First-principles data

a-Si36.36N18.18O45.45 (at.%), hydrogen substitutional on oxygen, arithmetic mean over sites by HSE06 (remark: this method failed its lab check in oxides; a learned potential made the glass; HSE06 spreads holes too much in silica) -> effective electron–electron correlation energy U (charge state 0) 0.37 eV
a-(Al2O3)0.754(HfO2)0.123(SiO2)0.123 by r²SCAN+rVV10 (remark: a learned potential made the glass; this method failed its lab check; its conductivities tend to be low) -> harmonic (Allen-Feldman) thermal conductivity at 600 K 1.68 W m⁻¹ K⁻¹
a-Ge8Te40Se52 (at.%) by r²SCAN+rVV10 (remark: a learned potential made the glass; this method failed its lab check; its conductivities tend to be low) -> harmonic (Allen-Feldman) thermal conductivity at 100 K 0.125 W m⁻¹ K⁻¹, harmonic (Allen-Feldman) thermal conductivity at 150 K 0.130 W m⁻¹ K⁻¹, harmonic (Allen-Feldman) thermal conductivity at 200 K 0.131 W m⁻¹ K⁻¹, harmonic (Allen-Feldman) thermal conductivity at 250 K 0.132 W m⁻¹ K⁻¹, harmonic (Allen-Feldman) thermal conductivity at 400 K 0.133 W m⁻¹ K⁻¹, harmonic (Allen-Feldman) thermal conductivity at 500 K 0.133 W m⁻¹ K⁻¹
a-(Al2O3)0.77(P2O5)0.15(La2O3)0.08 by r²SCAN+rVV10 (remark: a learned potential made the glass) -> ρ 3.367 g cm⁻³, tensile modulus 119.472 GPa, average cation coordination 4.675, average bond length 1.857 Å, energy of formation from the elements -3.137 eV atom⁻¹
amorphous B46N46H8 at 2.595 g/cm³ by r²SCAN+rVV10 (remark: a learned potential made the glass) -> glass-limit thermal conductivity at 300 K from Cahill's formula 1.9 W m⁻¹ K⁻¹, glass-limit thermal conductivity from Cahill's formula for T ≫ Θ_D 3.7 W m⁻¹ K⁻¹, P-wave velocity V_P 11.6 km s⁻¹, shear-wave velocity V_S 6.77 km s⁻¹
a-(HfO2)0.491(Al2O3)0.132(La2O3)0.126(TiO2)0.252 by r²SCAN+rVV10 (remark: a learned potential made the glass) -> vibrational specific heat (harmonic, T = 100 K) 0.149 J/(g K), vibrational specific heat (harmonic, T = 150 K) 0.226 J/(g K), vibrational specific heat (harmonic, T = 200 K) 0.287 J/(g K), vibrational specific heat (harmonic, T = 250 K) 0.333 J/(g K), vibrational specific heat (harmonic, T = 300 K) 0.367 J/(g K), vibrational specific heat (harmonic, T = 400 K) 0.412 J/(g K)
W71Mg29 metallic glass (at.%) by r²SCAN (remark: a learned potential made the glass; the alloy has partly unmixed; some cells are partly ordered; this method failed its lab check) -> total thermal conductivity at 100 K 1.82 W m⁻¹ K⁻¹, total thermal conductivity at 150 K 2.59 W m⁻¹ K⁻¹, total thermal conductivity at 200 K 3.35 W m⁻¹ K⁻¹, total thermal conductivity at 250 K 4.10 W m⁻¹ K⁻¹, total thermal conductivity at 400 K 6.35 W m⁻¹ K⁻¹, total thermal conductivity at 500 K 7.87 W m⁻¹ K⁻¹
amorphous aluminum silicon hafnium oxynitride (Si/(Al+Si+Hf) = 0.22, Hf/(Al+Si+Hf) = 0.18, N/(N+O) = 0.46) by r²SCAN with HSE06's shift (remark: a learned potential made the glass) -> theoretical Tauc gap 3.929 eV, optical constant n at 633 nm 1.982
a-Ge14As26S60 (at.%) by r²SCAN+rVV10 (remark: a learned potential made the glass) -> vibrational specific heat (harmonic, T = 100 K) 0.273 J/(g K), vibrational specific heat (harmonic, T = 150 K) 0.355 J/(g K), vibrational specific heat (harmonic, T = 200 K) 0.406 J/(g K), vibrational specific heat (harmonic, T = 250 K) 0.437 J/(g K), vibrational specific heat (harmonic, T = 300 K) 0.457 J/(g K), vibrational specific heat (harmonic, T = 400 K) 0.478 J/(g K)
a-Si0.84B0.16O1.373N0.365 by r²SCAN with HSE06's shift (remark: a learned potential made the glass) -> theoretical Tauc gap 5.793 eV, optical constant n at 633 nm 1.551
a-Ge28Sb36Te17S19 (at.%) by r²SCAN+rVV10 (remark: a learned potential made the glass) -> vibrational specific heat (harmonic, T = 500 K) 0.266 J/(g K), vibrational specific heat (harmonic, T = 600 K) 0.268 J/(g K)
a-(SrO)0.443(Al2O3)0.198(SiO2)0.359 by r²SCAN+rVV10 (remark: a learned potential made the glass; this method failed its lab check; its conductivities tend to be low) -> AF thermal conductivity at 300 K 0.676 W m⁻¹ K⁻¹, thermal diffusivity α at 300 K 0.347 mm²/s
a-(SiO2)0.613(Al2O3)0.227(MgO)0.16 by r²SCAN+rVV10 (remark: a learned potential made the glass) -> ε_∞ 2.45, static dielectric constant (electronic + ionic) 5.70
a-(SnO2)0.684(In2O3)0.316 by r²SCAN+rVV10 (remark: a learned potential made the glass) -> ρ 6.696 g cm⁻³, tensile modulus 123.389 GPa, average cation coordination 5.827, average bond length 2.110 Å, energy of formation from the elements -1.778 eV atom⁻¹
a-Al28.57Mg14.29O57.14 (at.%), rhodium substitutional on magnesium, arithmetic mean over sites by HSE06 (remark: this method missed its lab check; a learned potential made the glass) -> ε_vert(-1→0) − E_VBM 2.04 eV, energy separation from the vertical -1 → 0 level up to the conduction band edge 3.13 eV
a-(ZrO2)0.824(Al2O3)0.176 by r²SCAN+rVV10 (remark: a learned potential made the glass) -> vibrational specific heat (harmonic, T = 100 K) 0.178 J/(g K), vibrational specific heat (harmonic, T = 150 K) 0.293 J/(g K), vibrational specific heat (harmonic, T = 200 K) 0.386 J/(g K), vibrational specific heat (harmonic, T = 250 K) 0.456 J/(g K), vibrational specific heat (harmonic, T = 300 K) 0.509 J/(g K), vibrational specific heat (harmonic, T = 400 K) 0.576 J/(g K)